With ωB97M-V//r²SCAN+rVV10, we obtain for the reaction O-SiH3* + H2O2 → O-SiH2(OH)* + H2O (oxidant's insertion; following O-H* + SiH3(NiPr2) → O-SiH3* + HNiPr2; the grafted Si is bonded to one O of the surface) on α-cristobalite SiO2(101) surface with a single-silanol density of 4.9 nm⁻² (1.63 nm² cell) (remark: not checked against measurements) a reaction barrier starting from an intermediate, E_act of 1.52 eV, a transition-state energy relative to the separated reactants of 0.79 eV and an E_b,rev from an intermediate state of 6.27 eV.
Calculations on the reaction Ge2H6(g) + H* → GeH3* + GeH4(g) (exchange with a surface group; the molecule's Ge atom gives one of its own H atoms to the leaving group, and takes the surface's) at a surface Si atom on strained Si0.5Ge0.5(001)-(2×1):H, lattice-matched in plane to Si (strain −2.0%) (2.36 nm² cell) with r²SCAN+rVV10 (remark: not checked against measurements; a lower path may exist; one random arrangement of the alloy) yield an E_a from the adsorbed state of 1.78 eV, a transition-state energy relative to the separated reactants of 1.42 eV, a reverse activation barrier measured from the adsorbed final state of 1.73 eV and a ΔE‡_overall, largest rise from any state to a subsequent one, desorption step included of 1.78 eV.
Calculations on the etch step (*Si)3SiH + HF(g) + H2O(g) → (*Si)2SiHF + *SiH + H2O(g) (HF breaking the Si-Si back bond, with H2O as the proton's relay) on Si(111) with every top Si atom bearing a single H (1.15 nm² cell) with r²SCAN+rVV10 (remark: this method missed its lab check on barriers) yield an E_a from the adsorbed state of 2.01 eV, a transition-state energy relative to the separated reactants of 1.33 eV and a reverse reaction barrier with the products still adsorbed of 1.85 eV.
With RPBE//r²SCAN+rVV10, we obtain for the reaction O-H* + Hf(OMe)4 → O-Hf(OMe)3* + MeOH (first ligand exchange) on hydroxylated monoclinic HfO2(-111) with 2.3×10¹⁴ cm⁻² terminal and 2.3×10¹⁴ cm⁻² bridging OH groups (1.31 nm² cell) (remark: r2SCAN+rVV10 missed its lab check on barriers; a higher saddle may lie on the way) an E_a from the adsorbed state of 0.62 eV, a transition-state energy relative to the separated reactants of -0.51 eV, a reverse activation barrier measured from the adsorbed final state of 0.12 eV and a ΔE‡_overall, largest rise from any state to a subsequent one, desorption step included of 0.68 eV.
With HSE06-D3(BJ)//r²SCAN+rVV10, we obtain for the reaction O-H* + Ta(NMe2)5 → O-Ta(NMe2)4* + HNMe2 (Ta(NMe2)5 = pentakis(dimethylamido)tantalum) on a-Al2O3 slab with 7.2 surface OH per nm² (1.11 nm² cell) (remark: r2SCAN+rVV10 missed its lab check on barriers; crowded by its periodic images; includes a rearrangement of the surface; one patch of a glass that a learned potential made; other bonds change too; the slab has a lower form) an activation barrier relative to the adsorbed state of 0.31 eV.
Calculations on the reaction pyrrole → C4H4N* + H* (by C-H scission) on clean tungsten (110) surface (1.13 nm² cell) with rev-vdW-DF2//r²SCAN+rVV10 (remark: r2SCAN+rVV10 missed its lab check on barriers) yield an activation barrier relative to the adsorbed state of 0.87 eV and a transition-state energy relative to the separated reactants of -1.50 eV.
With rev-vdW-DF2//r²SCAN+rVV10, we obtain for the reaction [C5H4N]* + MoO2Cl2 → Cl* + [C5H4N]MoO2Cl* at a full inhibitor layer of pyridine (bound by pyridine → C5H4N* + ½ H2; 4.7 per nm²) on clean copper (111) surface (1.48 nm² cell) (remark: not checked against measurements; from a constrained structure, not a true saddle; the adsorbed precursor is ionized, so this holds only at about one per cell) an activation barrier relative to the adsorbed state of 1.79 eV.
Calculations on the reaction O-H* + MoO2Br2 → O-MoO2Br* + HBr on β-Si3N4(0001) surface with OH and NH densities of 6.0 and 6.0 nm⁻², respectively (1.50 nm² cell) with optB88-vdW//r²SCAN+rVV10 (remark: r2SCAN+rVV10 missed its lab check on barriers; the slab has a lower form) yield an activation barrier relative to the adsorbed state of 0.99 eV and a transition-state energy relative to the separated reactants of 0.16 eV.